{"formula": "orthorhombic CdTeO3", "sg": "No. 61", "xc": "DFT-r2SCAN", "magnetic moment per atom [μB/atom]": 0.0}
{"formula": "hexagonal Ta2CAs", "sg": "No. 194", "xc": "DFT-r2SCAN", "magnetic moment per atom [μB/atom]": 0.0}